Calculated properties

Crystal  Symmetry  Theory  Remark  E_f [eV per atom]
LaEr₂Ga  P4/mmm  MACE-MPA-0 (machine-learned potential)  -  -0.30
In₂Al₂NSb₃  P3m1  GGA-PBEsol  -  0.14
La₅ScIn₂N₂  I4/mmm  SCAN+rVV10  -  -1.11
Cr2PtAu5  I4/mmm  r²SCAN  -  -0.10
MgLaZn2Ga  I-4m2  TM  -  -0.37
BaMg₃Te₄  P4/mmm  r²SCAN+D4  -  -1.12
Sc3Cu2Zn  P4/mmm  LAK  doubtful: it includes the strain energy of another functional's geometry  -0.28
TaW₂MoP₄  Amm2  PET-MAD-S 1.6 (machine-learned potential)  -  -0.62
AuAlS₂  P2/c  WC  -  -0.71
BaPtAlSn₂  Imm2  r²SCAN+SOC  doubtful: it includes the strain energy of another functional's geometry  -0.73
In₄BiSb₂Se  I4̄2m  LDA  -  -0.10
Zr₂Ru₃In  P4/mmm  TM  -  -0.51